Calculated properties

1. MgCd$_{3}$Zn$_{2}$S$_{6}$ [No. 8]: r2SCAN meta-GGA formation energy -1.0 eV per atom
2. CsLiCdO$_{2}$ [No. 12]: SevenNet-l3i5 (machine-learned potential) formation energy -1.3 eV per atom
3. HfSnGe$_{2}$O$_{8}$ [No. 65]: r2SCAN+rVV10 formation energy -2.3 eV per atom
4. ordered Sn$_{0.5}$Ge$_{0.5}$ [No. 12]: DFT (PBEsol) formation energy 0.1 eV per atom
5. Y$_{3}$GaS$_{6}$ [No. 36]: r2SCAN meta-GGA formation energy -2.0 eV per atom
6. Y$_{2}$CuGa [No. 225]: r2SCAN meta-GGA formation energy -0.5 eV per atom
7. Al$_{4}$NP$_{3}$ [No. 160]: DFT (PBEsol) formation energy -0.6 eV per atom
8. IrPt2AgO6 [R3]: DFT (PBEsol) formation energy -0.3 eV per atom
9. Ti$_{2}$Sn$_{3}$S$_{6}$Se$_{4}$ [No. 12]: HSE06+D3(BJ) (remark: doubtful: it includes the strain energy of another functional's geometry) formation energy -0.8 eV per atom
10. In$_{2}$AlAs$_{3}$ [No. 164]: r2SCAN meta-GGA (remark: doubtful: it includes the strain energy of another functional's geometry) formation energy -0.2 eV per atom
11. hR24-WB3 [R-3m]: mBEEF (remark: doubtful: it includes the strain energy of another functional's geometry) formation energy -0.2 eV per atom
12. TiSn$_{2}$Pt$_{2}$Se$_{10}$ [No. 12]: HSE06+D3(BJ) (remark: doubtful: it includes the strain energy of another functional's geometry) formation energy -0.6 eV per atom